Simulation summary

With PBE, we obtain for rhombohedral potassium niobate a lowest Γ-point phonon frequency excluding acoustic modes (imaginary reported as negative) of 173.7 cm⁻¹, a direction-averaged optical dielectric constant of 5.122, a zero-frequency electronic refractive index (directional average) of 2.263 and an extraordinary minus ordinary refractive index of -0.124. In experiments on KNbO3 (Amm2), the electronic permittivity is 4.5 (single crystal, at 1060 nm, square of refractive index at 1.06 um), the refractive index is 2.21 (single crystal) and the size of the birefringence is 0.1478 (single crystal). With rSCAN, we obtain for SnSrAu₂O₄ (space group P3̄m1) (remark: doubtful) a N(E) within ~0.2 eV of E_F of 0.645 states/eV per atom. Calculations on Lu3InN4 (space group C2/m) (C2/m order with 46% unlike pairs) with PET-MAD-S 1.6 (machine-learned potential) yield a ΔH_f of -1.59 eV per atom. With MACE-MPA-0 (machine-learned potential), we obtain for ordered PbGe₀.₅Si₂.₅ (space group Cm) (remark: without LO-TO splitting) a highest phonon wavenumber at q = 0 (without LO–TO splitting) of 367 cm⁻¹. Calculations on Si₃CGe₂ (space group P3m1) ((0001)-plane biaxial strain: +2.25%, cell clamped out of plane) with PBEsol yield a theoretical VBM–CBM gap of 0.00 eV. Calculations on lutetium fluoride (LuF₃) (space group P3̄m1) (under uniaxial strain of -1.2% in the [0001] direction) with PBE yield a crystallographic density D_x of 7.043 g/cm^3 and a mean lateral strain ε_lat of 0.116 %. Experiment gives unstrained LuF3 (Pnma) a density of 8.29 g/cm³ (293 K). With r²SCAN+rVV10, we obtain for ZnCdPbO3 (space group P4mm) (at 1.5 GPa) a N(E) within ~0.4 eV of E_F of 0.042 states/eV per atom. Calculations on Co7Ni (space group Pmm2) (+1.5% biaxial strain in the (001) plane) with r²SCAN yield a cell volume per atom of 10.8 Å^3/atom.